BEEF-vdW run on LaZnSi2 in P21/m, +0.75% uniaxial strain along [100] finished: mean density of states in a window of roughly ±0.2 eV centred on E_F = 0.372 states/eV per atom, strain energy per atom = 0.228 meV atom⁻¹, σ (uniaxial, tension positive) = 0.502 GPa